rev-vdW-DF2 predicts that one Ag solute atom at a substitutional site 3.4 Å under the FM Ni(100) surface has an Ag z-coordinate relative to the top atoms of the clean slab (positive towards vacuum) of -3.39 Å, a distance of Ag from the ideal lattice position of 0.06 Å, a nearest-neighbor Ag–Ni distance of 2.52 Å, a QTAIM charge of Ag of -0.16 e, a change in the slab's magnetic moment of -0.8 Bohr magnetons and a largest host-lattice atomic displacement u$_{max}$ of 0.14 Å. rev-vdW-DF2 gives Ag in place of one Mo atom 4.6 Å below the Si-terminated hexagonal MoSi2(10-11) surface an Ag z-coordinate relative to the top atoms of the clean slab (positive towards vacuum) of -4.55 Å, a distance of Ag from the ideal lattice position of 0.04 Å, a nearest-neighbor Ag–Si distance of 2.62 Å, a nearest-neighbor Ag–Mo distance of 3.10 Å, a QTAIM charge of Ag of -0.25 e and a largest host-lattice atomic displacement u$_{max}$ of 0.25 Å.